Calculated properties

With r²SCAN+rVV10, we obtain for a surface Mo atom (bonded to O and 10 Mo, and to C of the adsorbate; 1.2 Å below the adsorbate-free surface's top heavy atom) beside intact adsorbed 3-hexyne on Mo(110), with half a layer of O in threefold hollows (2×1) (coverage 0.89 per nm²) (remark: a bond of the surface opens) a bond length Mo-O of 2.04 Å, a shortest bond length Mo-Mo of 2.58 Å, a longest bond length Mo-Mo of 3.18 Å and a bond length Mo-C (to the adsorbate) of 2.18 Å.